We ran GGA-PBEsol on β-Ga2O3 (C2/m) and found that its mean distance from Ga to its 4 nearest neighbours is 1.907 Å.
When InAlGa2O6 (Cm) is calculated with GGA-PBE, the mean distance from Ga to its 4 nearest neighbours is 1.876 Å and the mean distance from Al to its 4 nearest neighbours is 1.945 Å.